First-principles data

| Compound | Space group | System | Functional | Remark | Result |
|---|---|---|---|---|---|
| monoclinic BiLiCl4 | C2/m | - | RPBE+D3 | doubtful: it includes the strain energy of another functional's geometry | ΔE_f -1.32 eV atom⁻¹ |
| rhombohedral InScN2 | R-3m | neutral N vacancy, 28-atom supercell | DFT (LDA) | doubtful | total spin magnetic moment of the cell 0.186 Bohr magnetons; largest atomic spin magnetic moment 0.021 Bohr magnetons |
| Ge | Ia-3 | - | DFT-PBEsol | - | density of states within about 0.4 eV of the Fermi energy 0.215 states/eV per atom |
| orthorhombic NiCoGeSi | Pmm2 | - | SevenNet-0 (machine-learned potential) | doubtful: it relaxed to a cell whose proportions differ from the given one's by over 8% | bulk modulus B_0 189 GPa |
| monoclinic ZnMgCl4 | C2/m | 2D sheet, 2L | PBE+D3 | - | ionization potential 7.88 eV |
| MnPtSb | F-43m | Zn substituting for Pt, 25% Zn | DFT-PBEsol | - | lattice constant a 6.181 Å; average of the 8 shortest interatomic distances from the doping site 2.696 Å; relative change in mean atomic volume 1.990 % |
| hexagonal AlInO3(10-10) surface | P6_3/mmc | 11.3 Å thick film | PBE+D3(BJ) | - | computed E_gap 1.35 eV |
| tetragonal GaInN2 | P-4m2 | - | GFN1-xTB (tight binding) | - | volume 14.8 Å³/atom |